Relaxed structures from a DFT study of MgZnO2 (Pmc21) with H on 6.25% of the O sites (2.6×10²¹ cm⁻³); ordered alloy, periodic array of neutral dopants, site beside 2 Mg and 2 Zn, at the undoped r2SCAN lattice

They can include metastable forms, forms that only their symmetry keeps from distorting, and reference structures, such as a clean host or a free molecule. Many lattices were held, and may come from another functional.

A doped cell (1 H, 8 Mg, 15 O and 8 Zn atoms), relaxed in r2SCAN on the undoped crystal's lattice:
32
Lattice="0 -5.614 5.1527 0 5.614 5.1527 -6.5291 0 -5.1527" pbc="T T T"
O -4.891 -1.849 -1.979
Zn -4.885 -1.874 0.013
Mg -3.258 0.955 0.016
Zn -4.884 3.772 0
O -4.919 -3.768 0.605
O -3.271 -0.908 0.619
O -1.61 1.846 0.605
O -4.879 1.884 0.585
Mg 0 -1.065 2.536
Zn -4.881 -3.747 2.574
Zn -1.669 -3.742 2.592
Mg -3.276 -0.962 2.583
Zn -4.86 1.872 2.592
Zn -1.648 1.867 2.574
Mg -3.253 4.652 2.583
H 0 1.045 3.125
O -3.294 -4.709 3.198
O -4.912 -1.886 3.158
O -1.638 -1.849 3.173
O -3.235 0.905 3.198
O -1.617 3.728 3.158
Mg 0 -4.656 5.093
Zn -1.644 -1.874 5.166
Mg -3.271 0.955 5.168
Zn -1.645 3.772 5.152
Mg 0 0.983 5.36
O 0 -0.908 5.73
O -1.65 1.884 5.738
O -3.258 -0.908 5.772
O 0 4.726 5.759
Mg 0 -0.974 7.713
O 0 0.913 8.27

A doped cell (1 H, 8 Mg, 15 O and 8 Zn atoms), relaxed in r2SCAN on the undoped crystal's lattice:
32
Lattice="0 -5.614 5.1527 0 5.614 5.1527 -6.5291 0 -5.1527" pbc="T T T"
Mg -6.525 -0.97 -2.565
O -4.897 -1.883 -1.956
O -6.524 0.916 -1.994
Zn -4.897 -1.841 0.005
Mg -3.264 0.947 -0.006
Zn -4.897 3.742 -0.009
H -4.897 -3.617 0.641
O -6.523 -0.929 0.605
O -3.27 -0.929 0.605
O -4.897 1.852 0.555
O -1.642 1.864 0.594
O -6.505 4.712 0.621
Zn -4.897 1.867 2.54
Zn -1.617 -3.733 2.589
Mg -3.261 -0.949 2.577
Zn -1.648 1.881 2.589
Mg -3.268 4.644 2.588
Zn -4.897 -3.745 2.673
O -4.897 -1.865 3.135
O -3.27 -4.698 3.159
O -1.636 -1.852 3.17
O -6.51 0.919 3.205
O -3.283 0.919 3.205
O -1.628 3.762 3.17
Mg -0.082 -4.696 5.14
Mg -3.183 0.918 5.14
Mg -0.001 0.947 5.146
Zn -1.65 -1.864 5.156
Zn -1.614 3.75 5.156
O -1.623 1.864 5.747
O -3.288 -0.902 5.774
Mg -0.004 -0.949 7.729
